Relaxed structures from a DFT study of interstitial K in MgZnSe2 (P-4m2)

They can include metastable forms and reference structures, such as a clean host or a free molecule. Learned potentials proposed many of the starting structures, and made any amorphous part.

A periodic cell (KMg24Se48Zn24, charge -1), relaxed in r2SCAN+rVV10:
97
Lattice="0 8.1612 11.6317 8.1612 -12.2419 0 8.1612 12.2419 0" pbc="T T T"
Mg 4.098 4.091 0.027
Mg 8.134 12.209 0.031
Mg 8.218 -0.145 0.123
Se 12.312 6.088 1.419
Se 8.174 -10.19 1.498
Se 8.196 -6.126 1.506
Se 4.05 -2.015 1.512
Se 12.256 -2.034 1.522
Se 8.156 2.031 1.471
Se 12.243 2.039 1.491
Se 8.187 6.124 1.518
Se 4.087 6.155 1.526
Se 8.16 10.169 1.541
Se 8.245 -2.15 1.638
Se 4.121 2.109 1.642
Zn 10.286 6.046 2.784
Zn 6.145 -6.128 2.865
Zn 10.219 -6.103 2.893
Zn 6.099 -2.051 2.865
Zn 6.163 2.044 2.946
Zn 10.193 2.033 2.86
Zn 14.29 2.043 2.871
Zn 2.063 2.113 2.89
Zn 6.135 6.13 2.886
Zn 6.126 10.2 2.912
Zn 10.219 10.178 2.9
Zn 10.276 -2.079 2.983
Se 10.309 8.05 4.141
Se 2.09 0.056 4.158
Se 10.214 4.062 4.241
Se 6.134 -4.104 4.252
Se 10.255 -4.12 4.327
Se 6.156 -0.022 4.271
Se 10.234 0.019 4.263
Se 14.282 0.019 4.269
Se 2.032 4.123 4.297
Se 6.151 4.106 4.296
Se 14.275 4.081 4.255
Se 6.135 8.154 4.288
Mg 8.284 8.074 5.638
Mg 4.068 -0.046 5.745
Mg 8.229 12.333 5.687
Mg 8.145 -8.15 5.788
Mg 8.172 -4.1 5.77
Mg 8.197 -0.006 5.776
Mg 12.25 0.033 5.817
Mg 4.087 4.057 5.796
Mg 8.193 4.105 5.799
Mg 12.239 4.097 5.785
Mg 12.251 8.155 5.77
Mg 4.116 8.114 5.853
Se 8.949 10.207 6.728
Se 4.056 10.202 7.246
Se 8.142 -6.121 7.312
Se 8.201 -2.057 7.28
Se 4.079 1.981 7.285
Se 8.18 2.037 7.284
Se 12.249 2.086 7.329
Se 8.148 6.147 7.321
Se 12.228 6.136 7.318
Se 12.484 10.18 7.289
Se 8.167 14.299 7.304
Se 4.085 6.062 7.363
Zn 6.13 1.89 8.643
Zn 10.444 10.208 8.614
Zn 6.254 -2.099 8.73
Zn 10.169 -2.097 8.685
Zn 10.196 2.072 8.703
Zn 6.127 5.896 8.739
Zn 2.006 6.059 8.709
Zn 10.192 6.149 8.702
Zn 14.273 6.173 8.695
Zn 10.213 14.241 8.687
Zn 6.138 14.408 8.716
K 7.002 9.828 8.802
Zn 4.364 10.265 9.859
Se 6.156 -0.078 10.084
Se 10.191 0.041 10.065
Se 6.138 3.848 10.071
Se 2.054 4.024 10.09
Se 10.204 4.114 10.088
Se 14.29 4.183 10.102
Se 1.949 8.072 10.09
Se 10.162 8.208 10.068
Se 14.268 8.152 10.128
Se 10.192 12.193 10.053
Se 6.134 12.493 10.153
Se 6.149 7.514 10.481
Mg 8.179 0.009 11.612
Mg 4.115 4.118 11.598
Mg 8.156 4.078 11.608
Mg 12.247 4.094 11.615
Mg 12.202 8.157 11.611
Mg 4.044 8.283 11.626
Mg 12.252 12.204 11.555
Mg 8.152 12.282 11.615
Mg 8.173 16.314 11.614

A periodic cell (KMg12Se24Zn12, atomic moments summing to 0.6 μB), relaxed in r2SCAN+rVV10 with forces of up to 0.20 eV/Å left:
49
Lattice="-4.0806 -8.1612 -5.8158 4.0806 -8.1612 5.8158 -8.1612 4.0806 5.8158" pbc="T T T"
Zn -6.166 -5.886 -3.006
Zn -2.199 -10.112 -2.806
Se -2.033 -12.239 -1.56
Se -2.095 -4.082 -1.612
Se -2.143 -8.047 -1.478
Se -6.137 -7.017 -0.866
Mg -4.309 -4.353 -0.28
Mg -8.117 -4.082 -0.077
Mg -4.074 -7.973 0.143
Mg -8.268 -7.867 0.25
Se -4.314 -2.221 1.187
Se -4.124 -10.155 1.389
Se 0.019 -10.142 1.401
Se -0.053 -14.286 1.462
Se 0.093 -6.096 1.472
Se -8.218 -2.024 1.458
Se -0.051 -2.037 1.502
Se -4.015 -5.98 1.702
Se -8.292 -5.878 1.749
Zn -2.17 -3.605 1.727
Zn -2.051 -9.974 2.697
Zn -6.172 -2.072 2.78
Zn -10.246 -2.022 2.822
Zn -6.09 -10.194 2.865
Zn -6.144 -6.075 2.944
Zn -1.896 -6.084 2.934
K -2.671 -1.227 3.497
Se -2.162 -11.94 4.031
Se -6.105 -12.247 4.233
Se 2.084 -8.153 4.207
Se -2.034 -8.1 4.223
Se -6.011 -0.03 4.248
Se -6.109 -8.163 4.253
Se -6.079 -4.007 4.287
Se -1.996 -4.109 4.354
Mg 0.022 -8.234 5.678
Mg -8.163 -4.017 5.722
Mg -8.14 0.018 5.706
Mg -8.153 -8.153 5.767
Mg -4.064 -8.144 5.764
Mg -4.06 -4.113 5.83
Mg 0.052 -4.129 5.811
Se -4.013 -1.97 7.245
Se 0.001 -6.228 7.273
Se -4.069 -6.146 7.339
Zn -6.151 -6.118 8.657
Zn -2.011 -6.136 8.694
Zn -6.039 -2.021 8.657
Mg -4.061 -4.105 11.584

A periodic cell (KMg24Se48Zn24, atomic moments summing to 0.6 μB), relaxed in r2SCAN+rVV10:
97
Lattice="0 8.1612 11.6317 8.1612 -12.2419 0 8.1612 12.2419 0" pbc="T T T"
Mg 8.104 -4.006 0.05
Mg 4.076 0.009 0.004
Mg 16.311 0.009 0.03
Mg 8.194 4.066 0.012
Mg 8.159 8.176 0.039
Mg 8.157 -8.148 0.051
Mg 4.101 -4.024 0.057
Mg 12.276 4.051 0.069
Se 11.993 -2.166 1.285
Se 8.159 -6.067 1.525
Se 4.051 6.051 1.524
Se 12.247 6.148 1.526
Se 8.144 -10.187 1.581
Se 4.05 -1.99 1.57
Se 8.071 -1.966 1.555
Se 4.085 2.027 1.55
Se 8.194 2.047 1.567
Se 12.316 1.987 1.589
Se 8.206 6.086 1.554
Se 8.123 10.231 1.582
Zn 5.988 8.632 1.83
Zn 10.181 -6.144 2.921
Zn 6.122 -5.873 2.888
Zn 10.119 -2.077 2.877
Zn 6.061 -1.917 2.949
Zn 2.04 2.045 2.938
Zn 6.13 2.033 2.915
Zn 10.245 2.035 2.938
Zn 6.131 5.957 2.9
Zn 10.242 6.1 2.942
Zn 10.164 10.203 2.94
Zn 14.325 2.346 3.011
K 13.789 -1.212 3.474
Se 10.191 -4.082 4.286
Se 6.111 -3.921 4.332
Se 2.029 0.011 4.331
Se 10.314 -0.034 4.305
Se 6.119 4.016 4.342
Se 2.02 4.076 4.327
Se 10.25 4.061 4.331
Se 14.291 4.426 4.306
Se 6.08 8.01 4.31
Se 10.207 8.156 4.304
Se 6.131 0.062 4.353
Se 14.312 1.085 5.064
Mg 8.162 -4.058 5.828
Mg 8.22 -0.004 5.798
Mg 8.188 4.088 5.832
Mg 4.045 8.14 5.84
Mg 8.153 8.167 5.79
Mg 12.234 8.201 5.844
Mg 4.074 0.044 5.854
Mg 4.06 4.098 5.852
Mg 12.3 4.09 5.867
Mg 16.287 4.07 5.861
Mg 8.275 12.416 6.003
Mg 12.158 0.242 6.088
Se 8.167 -2.018 7.346
Se 8.123 2.03 7.328
Se 8.145 6.145 7.332
Se 4.096 10.241 7.309
Se 8.153 10.231 7.305
Se 8.179 -6.087 7.354
Se 4.089 2.072 7.392
Se 4.063 6.133 7.383
Se 12.228 6.167 7.36
Se 12.255 10.243 7.36
Se 12.142 2.217 7.602
Se 8.311 14.408 7.559
Zn 6.133 -1.999 8.747
Zn 10.204 -2.019 8.721
Zn 6.123 6.138 8.737
Zn 10.179 6.164 8.712
Zn 14.287 6.165 8.703
Zn 6.133 10.228 8.714
Zn 10.197 10.249 8.702
Zn 6.12 2.054 8.752
Zn 10.047 2.081 8.819
Zn 2.026 6.159 8.761
Zn 6.17 14.311 8.752
Zn 10.315 14.357 8.896
Se 6.13 0.023 10.142
Se 10.175 -0.003 10.132
Se 6.102 4.108 10.121
Se 10.062 4.14 10.103
Se 14.304 4.135 10.091
Se 2.03 8.209 10.127
Se 6.116 8.19 10.103
Se 10.172 8.217 10.082
Se 14.289 8.193 10.116
Se 6.144 12.248 10.118
Se 2.069 4.169 10.207
Se 10.252 12.236 10.159
Mg 12.166 3.918 11.461
Mg 8.157 8.204 11.629
Mg 12.217 8.16 11.584
Mg 4.079 12.188 11.615

A periodic cell (KMg24Se48Zn24, atomic moments summing to 0.6 μB), relaxed in r2SCAN+rVV10:
97
Lattice="0 8.1612 11.6317 8.1612 -12.2419 0 8.1612 12.2419 0" pbc="T T T"
Mg 4.095 -4.108 -0.001
Mg 8.183 -4.098 0.046
Mg 12.206 -4.094 0.046
Mg 8.193 0.068 0.03
Mg 12.181 0.073 0.031
Mg 8.137 8.14 0.004
Se 8.004 -10.263 1.36
Se 4.201 1.988 1.389
Se 4.118 -2.088 1.537
Se 8.162 -1.999 1.502
Se 12.231 -1.994 1.499
Se 8.182 2.108 1.544
Se 12.199 2.109 1.539
Se 8.13 6.122 1.548
Se 12.254 6.118 1.547
Se 8.12 10.168 1.537
Se 8.209 -6.153 1.577
Se 4.016 6.093 1.576
Zn 2.003 0.512 1.796
Zn 6.136 -6.127 2.928
Zn 6.159 -2.062 2.924
Zn 10.198 -1.771 2.862
Zn 6.138 2.025 2.895
Zn 14.245 2.019 2.883
Zn 10.189 2.192 2.931
Zn 6.081 6.12 2.935
Zn 10.19 6.151 2.899
Zn 10.205 10.118 2.901
Zn 6.076 10.183 2.919
Zn 10.195 -5.752 2.999
K 1.999 3.08 3.202
Se 6.157 -4.096 4.315
Se 10.194 -3.696 4.299
Se 2.028 -0.03 4.274
Se 6.129 -0.004 4.28
Se 14.265 0.002 4.279
Se 10.198 0.177 4.309
Se 6.042 4.069 4.306
Se 14.347 4.06 4.298
Se 10.194 4.174 4.335
Se 10.192 8.145 4.32
Se 6.07 8.151 4.319
Se 2.028 5.225 5.072
Mg 4.083 0.031 5.783
Mg 8.158 0.022 5.821
Mg 12.238 0.036 5.818
Mg 8.118 4.104 5.808
Mg 12.272 4.11 5.804
Mg 8.128 8.179 5.824
Mg 12.257 8.184 5.821
Mg 8.141 12.265 5.798
Mg 8.21 -4.107 5.855
Mg 4.018 8.154 5.858
Mg 4.154 4.282 6.018
Mg 16.227 4.282 6.024
Se 8.146 -2.014 7.342
Se 4.055 2.09 7.304
Se 8.155 2.071 7.336
Se 12.239 2.08 7.336
Se 8.166 6.136 7.347
Se 12.221 6.14 7.34
Se 4.079 10.242 7.342
Se 8.152 10.234 7.33
Se 12.231 10.244 7.318
Se 8.174 14.33 7.309
Se 8.027 -5.988 7.581
Se 4.198 6.262 7.574
Zn 6.106 -1.997 8.704
Zn 10.192 -2.004 8.704
Zn 6.105 2.091 8.69
Zn 10.198 2.076 8.72
Zn 2.035 6.142 8.746
Zn 10.194 6.138 8.722
Zn 6.114 10.245 8.714
Zn 10.195 10.23 8.703
Zn 6.123 14.331 8.695
Zn 10.197 14.318 8.722
Zn 6.242 6.182 8.857
Zn 14.137 6.178 8.863
Se 10.193 0.031 10.1
Se 6.087 0.058 10.069
Se 2.034 4.092 10.128
Se 6.153 4.08 10.143
Se 10.194 4.103 10.118
Se 14.237 4.081 10.149
Se 2.027 8.204 10.075
Se 6.191 8.244 10.141
Se 10.189 8.195 10.088
Se 14.165 8.247 10.129
Se 6.131 12.3 10.075
Se 10.191 12.273 10.089
Mg 16.251 8.068 11.519
Mg 8.124 0.014 11.576
Mg 4.106 8.076 11.551
Mg 4.094 12.25 11.585
Mg 8.149 12.277 11.615
Mg 12.23 12.274 11.612

A periodic cell (KMg12Se24Zn12, atomic moments summing to 0.6 μB), relaxed in r2SCAN+rVV10 with forces of up to 0.12 eV/Å left:
49
Lattice="-4.0806 -8.1612 -5.8158 4.0806 -8.1612 5.8158 -8.1612 4.0806 5.8158" pbc="T T T"
Zn -6.096 -5.944 -3.049
Se -6.285 -8.019 -1.853
Se -2.038 -8.185 -1.504
Se -1.957 -4.098 -1.507
Se -2.111 -12.164 -1.415
Se -6.039 -4.114 -1.446
Mg -4.295 -8.079 -0.342
Mg -8.029 -8.276 0.007
Mg -8.109 -4.106 0.032
Mg -12.174 -4.046 0.023
Mg -3.989 -4.132 0.074
Se -5.287 -10.112 0.759
Se -4.173 -6.271 1.429
Se 0.079 -14.231 1.514
Se 0.192 -10.185 1.481
Se -8.18 -6.184 1.504
Se -0.106 -6.122 1.52
Se -8.139 -2.043 1.528
Se -4.141 -2.013 1.494
Se 0.013 -2.029 1.518
K -2.859 -10.177 2.272
Zn -2.168 -6.221 2.795
Zn -2.087 -2.018 2.813
Zn -6.444 -10.211 2.884
Zn -10.197 -6.13 2.902
Zn -6.158 -6.145 2.88
Zn -10.143 -2.048 2.933
Zn -6.12 -2.025 2.933
Zn 1.792 -6.071 3.05
Zn -0.441 -10.147 3.998
Se -2.281 -4.15 4.018
Se -6.065 -12.195 4.286
Se -6.077 -8.193 4.254
Se -6.118 -4.101 4.251
Se -6.049 0.016 4.3
Se -1.986 -8.062 4.39
Se 2.063 -8.123 4.376
Mg -0.305 -4.054 5.538
Mg -8.102 -8.145 5.788
Mg -8.112 -4.057 5.804
Mg -4.088 -4.008 5.831
Mg -8.078 0.003 5.826
Mg -4.065 -8.138 5.856
Mg 0.041 -8.023 5.949
Se -0.007 -5.869 7.282
Se -3.985 -6.072 7.353
Se -4.465 -2.04 7.424
Zn -5.968 -6.092 8.76
Zn -1.968 -6.101 8.752

A periodic cell (KMg24Se48Zn24, atomic moments summing to 0.5 μB), relaxed in r2SCAN+rVV10 with forces of up to 0.11 eV/Å left:
97
Lattice="0 8.1612 11.6317 8.1612 -12.2419 0 8.1612 12.2419 0" pbc="T T T"
Mg 12.266 -4.105 0.004
Mg 4.075 -4.033 0.003
Mg 12.225 -0.007 0.013
Mg 8.106 4.1 0.025
Mg 12.185 4.093 -0.001
Mg 8.12 0.001 0.055
Se 3.038 2.043 0.774
Se 7.767 -10.193 1.46
Se 8.185 -6.152 1.498
Se 8.181 -2.061 1.543
Se 12.248 -2.058 1.521
Se 4.114 -1.974 1.528
Se 12.068 2.044 1.516
Se 7.997 2.056 1.538
Se 4.116 6.064 1.504
Se 12.251 6.148 1.497
Se 8.184 6.164 1.51
Se 8.176 10.242 1.502
Zn 1.629 2.036 2.761
Zn 10.227 -6.156 2.877
Zn 6.137 -6.143 2.875
Zn 6.159 -2.077 2.925
Zn 10.226 -2.085 2.927
Zn 10.099 2.04 2.941
Zn 14.028 2.038 2.945
Zn 6.164 6.186 2.893
Zn 10.226 6.18 2.892
Zn 6.13 10.237 2.886
Zn 10.21 10.245 2.879
K 4.815 2.028 2.971
Zn 7.59 2.056 4.029
Se 2.08 0.074 4.236
Se 2.105 4.006 4.218
Se 6.102 -4.132 4.274
Se 10.201 -4.134 4.283
Se 10.229 -0.049 4.306
Se 14.27 0.009 4.299
Se 10.232 4.148 4.28
Se 14.27 4.08 4.269
Se 6.121 8.216 4.277
Se 10.195 8.214 4.274
Se 6.223 4.276 4.434
Se 6.214 -0.182 4.483
Mg 0.028 4.017 5.721
Mg 8.141 -4.106 5.789
Mg 12.257 -0.002 5.845
Mg 12.265 4.135 5.814
Mg 4.081 8.175 5.803
Mg 8.157 8.199 5.806
Mg 12.228 8.164 5.805
Mg 8.186 12.252 5.776
Mg 4.08 -0.061 5.881
Mg 4.112 4.126 5.857
Mg 8.27 4.208 5.921
Mg 8.272 -0.035 5.965
Se 8.086 -6.196 7.235
Se 4.063 2.042 7.32
Se 8.097 2.114 7.348
Se 12.239 2.085 7.31
Se 4.077 6.147 7.34
Se 8.136 10.235 7.33
Se 8.158 14.276 7.312
Se 8.124 -2.117 7.373
Se 12.207 6.148 7.355
Se 8.183 6.227 7.415
Se 4.055 10.195 7.356
Se 12.177 10.162 7.381
Zn 10.165 2.165 8.644
Zn 1.96 6.012 8.586
Zn 6.07 -2.054 8.74
Zn 10.17 -2.082 8.732
Zn 6.073 2.053 8.748
Zn 14.264 6.116 8.695
Zn 6.109 6.152 8.743
Zn 6.099 10.218 8.725
Zn 6.121 14.299 8.697
Zn 10.178 14.26 8.709
Zn 10.209 6.185 8.791
Zn 10.138 10.205 8.752
Se 10.07 0.104 9.9
Se 1.92 8.01 9.93
Se 6.058 0.001 10.096
Se 2.047 4.059 10.076
Se 6.114 4.106 10.114
Se 10.216 4.122 10.123
Se 14.289 4.084 10.089
Se 14.243 8.137 10.097
Se 6.101 8.186 10.121
Se 10.141 12.249 10.115
Se 6.087 12.267 10.09
Se 10.161 8.2 10.169
Mg 3.937 8.085 11.448
Mg 3.925 12.318 11.429
Mg 8.16 -4.05 11.583
Mg 8.146 -0.013 11.571
Mg 8.163 4.07 11.63
Mg 8.173 16.359 11.605

A periodic cell (KMg12Se24Zn12, charge +1), relaxed in r2SCAN+rVV10:
49
Lattice="-4.0806 -8.1612 -5.8158 4.0806 -8.1612 5.8158 -8.1612 4.0806 5.8158" pbc="T T T"
Zn -6.117 -6.142 -2.916
Zn -2.017 -10.414 -2.715
Zn -2.01 -5.892 -2.717
Se -5.916 -4.054 -1.632
Se -6.087 -8.144 -1.513
Se -2.045 -12.385 -1.43
Se -2.031 -8.147 -1.434
Se -1.996 -3.917 -1.437
Mg -7.862 -4.064 -0.153
Mg -8.12 -8.175 0.009
Mg -4.111 -12.246 0.057
Mg -4.088 -8.149 0.055
Mg -4.033 -4.048 0.074
K -10.164 -4.076 1.436
Se -0.009 -14.257 1.53
Se -4.073 -10.199 1.548
Se 0.011 -10.184 1.485
Se -8.089 -6.148 1.549
Se -4.059 -6.099 1.544
Se -0.02 -6.098 1.518
Se -8.095 -1.983 1.545
Se -4.073 -2.008 1.557
Se -0.027 -2.049 1.564
Zn -6.108 -10.185 2.918
Zn -2.01 -10.137 2.866
Zn -6.065 -6.114 2.949
Zn -2.034 -6.097 2.928
Zn -6.08 -2.014 2.959
Zn -2.058 -2.034 2.952
Se 1.869 -8.152 4.202
Se -6.095 -12.234 4.291
Se -6.11 -8.16 4.305
Se -2.063 -8.145 4.282
Se -6.102 -4.065 4.3
Se -2.031 -4.074 4.311
Se -6.088 0.025 4.321
Mg 3.841 -8.158 5.65
Mg -8.127 -8.152 5.827
Mg -4.078 -8.125 5.818
Mg -0.073 -8.15 5.847
Mg -8.114 -4.05 5.83
Mg -4.072 -4.067 5.825
Mg -8.094 0.02 5.85
Se -4.064 -6.101 7.35
Se -0.001 -6.124 7.375
Se -4.068 -2.038 7.363
Zn -6.125 -6.088 8.649
Zn -2.037 -6.122 8.739
Zn -6.137 -2.051 8.654

A periodic cell (KMg12Se24Zn12, charge +1), relaxed in HSE06 with forces of up to 0.10 eV/Å left:
49
Lattice="-4.0806 -8.1612 -5.8158 4.0806 -8.1612 5.8158 -8.1612 4.0806 5.8158" pbc="T T T"
Zn -6.081 -6.076 -2.839
Se -2.035 -12.224 -1.581
Se -2.045 -8.153 -1.554
Se -6.094 -8.143 -1.542
Se -2.044 -4.092 -1.499
Se -6.125 -4.038 -1.5
Mg -4.061 -12.182 -0.069
Mg -8.114 -8.149 -0.01
Mg -4.064 -8.142 -0.015
Mg -4.088 -4.073 0.013
Mg -8.146 -4.041 0.018
Mg 0.021 -16.058 0.169
Mg 0.039 -4.319 0.164
Se -0.145 -10.19 1.434
Se -4.102 -10.185 1.486
Se -8.147 -6.103 1.487
Se -4.076 -6.116 1.507
Se -8.138 -2.006 1.525
Se -4.051 -2.025 1.504
Se 0.021 -2.026 1.536
Se 0.042 -14.092 1.616
Se -0.009 -6.283 1.613
Zn 1.829 -10.186 2.729
Zn -2.122 -10.189 2.918
Zn -6.126 -10.144 2.864
Zn -10.157 -6.1 2.881
Zn -6.116 -6.104 2.872
Zn -2.092 -6.134 2.938
Zn -6.082 -2.053 2.874
Zn -10.13 -2.03 2.932
Zn -2.031 -2.023 2.902
Se -6.075 -12.164 4.273
Se -2.062 -8.169 4.304
Se -6.122 -8.132 4.263
Se 2.041 -8.125 4.292
Se -6.112 -4.074 4.261
Se -2.029 -4.07 4.263
Se -6.056 -0.025 4.268
K -8.121 2.052 4.375
Mg -8.169 -8.129 5.734
Mg -8.16 -4.088 5.735
Mg -4.103 -8.164 5.793
Mg -0.011 -8.183 5.78
Mg -4.072 -4.04 5.76
Se 0.179 -6.093 7.218
Se -4.066 -6.092 7.262
Se -4.081 -2.031 7.309
Zn -1.786 -6.081 8.521
Zn -6.082 -2.026 8.714

A periodic cell (KMg12Se24Zn12, net moment 1 μB), relaxed in HSE06:
49
Lattice="-4.0806 -8.1612 -5.8158 4.0806 -8.1612 5.8158 -8.1612 4.0806 5.8158" pbc="T T T"
Zn -6.117 -6.083 -2.955
K -2.095 -7.291 -2.87
Se -2.198 -12.616 -1.689
Se -5.976 -8.13 -1.542
Se -1.945 -4.228 -1.505
Se -6.064 -4.098 -1.523
Se -1.973 -9.35 -0.848
Mg -0.276 -11.945 -0.214
Mg -8.074 -8.126 -0.063
Mg -8.118 -4.021 -0.078
Mg -4.086 -12.205 -0.022
Mg -4.009 -4.063 -0.037
Mg -4.068 -8.334 0.164
Se -0.18 -14.089 1.268
Se -7.999 -1.932 1.338
Se -0.035 -6.18 1.363
Se -4.061 -6.134 1.448
Se -8.203 -6.076 1.459
Se -4.003 -2.027 1.49
Se 0.046 -1.983 1.472
Se -4.188 -10.319 1.7
Se 0.101 -10.293 1.713
Zn -10.209 -6.508 2.843
Zn -6.126 -6.082 2.802
Zn -2.01 -6.098 2.828
Zn -6.062 -1.983 2.837
Zn -2.051 -10.196 2.939
Zn -1.98 -2.011 2.882
Zn -6.261 -10.201 2.971
Se -6.259 -8.075 4.224
Se -2.045 -8.101 4.236
Se -6.138 -4.054 4.216
Se -2.02 -4.066 4.229
Se -6.037 0.037 4.246
Se -6.157 -12.233 4.34
Se 1.999 -8.252 4.278
Mg -4.132 -8.045 5.676
Mg -4.07 -4.075 5.718
Mg -0.043 -8.142 5.802
Mg 4.011 -8.089 5.759
Mg -8.054 0.022 5.774
Mg -8.04 -4.265 5.9
Se -4.091 -2.047 7.233
Se -4.027 -6.07 7.306
Se 0.004 -6.101 7.314
Zn -6.236 -8.635 7.561
Zn -6.16 -2.311 8.53
Zn -2.006 -6.063 8.693
Zn -5.974 -6.215 8.832

A periodic cell (KMg12Se24Zn12, charge -1), relaxed in HSE06:
49
Lattice="-4.0806 -8.1612 -5.8158 4.0806 -8.1612 5.8158 -8.1612 4.0806 5.8158" pbc="T T T"
Zn -6.278 -6.239 -2.982
Zn -1.998 -10.448 -2.775
Se -6.006 -4.151 -1.705
Se -2.029 -12.465 -1.509
Se -6.129 -8.186 -1.473
Se -1.98 -4.086 -1.447
Se -2.035 -8.732 -1.065
Mg -7.962 -4.113 -0.198
Mg -4.071 -4.016 -0.059
Mg -8.168 -8.165 0.037
Mg -4.141 -8.219 0.109
Se -7.504 -2.066 1.151
Se -0.357 -14.306 1.341
Se -4.065 -6.062 1.441
Se -8.213 -6.06 1.473
Se -0.008 -6.13 1.459
Se -3.873 -2.027 1.524
Se 0.132 -2.016 1.533
Se -4.173 -10.297 1.569
Se 0.001 -10.255 1.592
K -10.017 -3.315 2.199
Zn -6.116 -6.044 2.769
Zn -6.201 -10.258 2.912
Zn -2.09 -10.16 2.88
Zn -2.037 -6.125 2.852
Zn -5.9 -2.034 2.915
Zn -1.888 -2.034 2.923
Zn 2.036 -10.205 2.987
Se -6.179 -8.103 4.05
Se -2.181 -8.111 4.249
Se 1.858 -8.188 4.286
Se -6.081 -4.087 4.277
Se -1.99 -4.096 4.264
Se -6.086 0.008 4.302
Se -6.169 -12.207 4.429
Mg -8.08 -8.161 5.747
Mg -4.299 -8.165 5.806
Mg -0.193 -8.188 5.827
Mg 3.874 -8.192 5.752
Mg -4.029 -4.123 5.779
Mg 0.024 -4.123 5.821
Mg -8.109 0.023 5.822
Mg -8.064 -4.162 5.882
Se -0.17 -6.146 7.34
Se -4.123 -2.093 7.295
Se -4.085 -6.091 7.369
Zn -6.191 -8.582 7.647
Zn -6.161 -2.154 8.663
Zn -2.114 -6.061 8.796

A periodic cell (KMg12Se24Zn12, net moment 1 μB), relaxed in HSE06:
49
Lattice="-4.0806 -8.1612 -5.8158 4.0806 -8.1612 5.8158 -8.1612 4.0806 5.8158" pbc="T T T"
Zn -5.994 -6.07 -2.791
Se -2.04 -12.203 -1.629
Se -2.048 -8.156 -1.55
Se -6.095 -8.157 -1.513
Se -6.144 -4.037 -1.452
Se -2.017 -4.038 -1.467
Mg -4.043 -12.178 -0.087
Mg -8.117 -8.193 0.038
Mg -4.06 -8.162 0.001
Mg -4.071 -4.065 0.021
Mg -8.17 -3.994 0.075
Mg -0.063 -16.028 0.181
Mg 0.033 -4.314 0.179
Se -0.247 -10.2 1.449
Se -4.159 -10.206 1.505
Se -8.154 -6.099 1.465
Se -4.088 -6.12 1.507
Se -4.057 -2.032 1.532
Se -0.001 -2.009 1.467
Se -0.052 -6.292 1.644
Se -8.094 -1.969 1.572
Se 0.105 -14.067 1.665
Zn 1.791 -10.215 2.684
Zn -10.181 -6.079 2.831
Zn -6.179 -10.152 2.912
Zn -2.185 -10.195 2.945
Zn -6.141 -6.098 2.869
Zn -6.074 -2.043 2.94
Zn -2.012 -2.024 2.892
Zn -2.118 -6.142 2.968
Zn -10.079 -1.991 2.973
Se -6.185 -8.109 4.232
Se -6.154 -4.094 4.245
K -7.924 2.066 4.187
Se -2.1 -8.176 4.341
Se 2.042 -8.198 4.259
Se -2.051 -4.063 4.285
Se -6.069 -0.159 4.43
Se -6.129 -11.972 4.481
Mg -8.204 -8.135 5.747
Mg -4.191 -8.191 5.774
Mg 0.006 -8.229 5.754
Mg -8.173 -4.097 5.761
Mg -4.132 -4.061 5.753
Se 0.502 -6.121 7.049
Se -4.314 -6.122 7.141
Se -4.092 -2.081 7.332
Zn -1.547 -5.995 8.348
Zn -6.105 -2.063 8.728

A periodic cell (KMg12Se24Zn12, charge +1), relaxed in DD-RSH-CAM with forces of up to 0.12 eV/Å left:
49
Lattice="-4.0806 -8.1612 -5.8158 4.0806 -8.1612 5.8158 -8.1612 4.0806 5.8158" pbc="T T T"
Zn -6.082 -6.075 -2.84
Se -2.035 -12.226 -1.568
Se -2.046 -8.151 -1.54
Se -6.094 -8.143 -1.528
Se -2.042 -4.087 -1.485
Se -6.124 -4.038 -1.485
Mg -4.06 -12.182 -0.069
Mg -8.115 -8.15 -0.012
Mg -4.065 -8.142 -0.015
Mg -4.087 -4.073 0.012
Mg -8.147 -4.041 0.017
Mg 0.02 -16.066 0.166
Mg 0.038 -4.311 0.161
Se -0.149 -10.19 1.416
Se -4.103 -10.186 1.471
Se -8.147 -6.103 1.47
Se -4.075 -6.116 1.491
Se -8.139 -2.005 1.51
Se -4.051 -2.025 1.489
Se 0.021 -2.026 1.524
Se 0.042 -14.096 1.6
Se -0.009 -6.279 1.596
Zn 1.824 -10.187 2.728
Zn -2.123 -10.188 2.919
Zn -6.127 -10.146 2.864
Zn -10.156 -6.1 2.883
Zn -6.116 -6.104 2.872
Zn -2.092 -6.135 2.938
Zn -6.082 -2.051 2.874
Zn -10.13 -2.026 2.932
Zn -2.032 -2.024 2.904
Se -6.078 -12.168 4.288
Se -2.061 -8.169 4.321
Se -6.121 -8.132 4.28
Se 2.045 -8.132 4.306
Se -6.112 -4.073 4.277
Se -2.03 -4.071 4.279
Se -6.06 -0.02 4.282
K -8.121 2.052 4.366
Mg -8.17 -8.129 5.735
Mg -8.161 -4.088 5.735
Mg -4.102 -8.159 5.797
Mg -0.008 -8.183 5.778
Mg -4.072 -4.046 5.764
Se 0.183 -6.094 7.2
Se -4.066 -6.092 7.263
Se -4.082 -2.032 7.292
Zn -1.782 -6.081 8.521
Zn -6.082 -2.03 8.715
